Calculated properties

tetragonal In5NiV2 [P4/mbm, #127] by r²SCAN → enthalpy of formation -0.09 eV atom⁻¹
tetragonal BeCu4O5 [I-4m2, #119] by r2SCAN+U → enthalpy of formation -1.24 eV atom⁻¹